First-principles data

| Formula | System | Method | Remark | Result |
|---|---|---|---|---|
| alpha-quartz SiO2 | complex formed by a Ge-for-Si substitution and a C-for-O substitution, charge -2, C1 symmetry, local vibrational mode: the only one, in a phonon gap | PBEsol at r2SCAN's lattice | its lab check passed, but had no case like this | ω_harm 958 cm-1 |
| interstitial O2 in low-density a-InGaZnO4 (4.75 g/cm³) | at a site beside a void where it rests at charge 0 as a triplet O2 molecule, with O bonded to no metal, and O bonded to no metal | HISS | a learned potential made the glass; not checked against measurements, and a related check on crystals missed; one site in one model | charge-state transition level (0/2−) under the CBM 0.61 eV; charge-state transition level (0/−) under the CBM 0.80 eV; charge-state transition level (−/2−) under the CBM 0.42 eV |
| H-transfer step from adsorbed CH3NC(CH3)NCH to the Ru(0001) surface, CH3NC(CH3)NCH* → CH3NC(CH3)NC* + H* | - | harmonic transition-state theory on rev-vdW-DF2 | this method missed its lab check on barriers | base-10 logarithm of the forward reaction rate constant in s⁻¹ at 200 °C 7.9; base-10 logarithm of the forward reaction rate constant in s⁻¹ at 300 °C 8.8; base-10 logarithm of the forward reaction rate constant in s⁻¹ at 400 °C 9.4; log10 of the reverse rate coefficient in s⁻¹ per surface site at 300 °C, for unit coverages of the reacting species 7.3 |